the study of a molecule's splitting in DFT (r2SCAN, on a path from the gas that only a learned potential relaxed) gives the (10-12) surface of SmAuGe in P63mc (remark: on the Au side of (10−12)) a DFT-r2SCAN reaction barrier for H₂ dissociation starting from the free molecule and clean surface of 0 eV.

r2SCANh predicts that half-Heusler HfNiSn in F-43m has a calculated band gap of 0.8 eV. In experiments on it, the band gap is 0.22 eV (half-Heusler, approximate, undoped).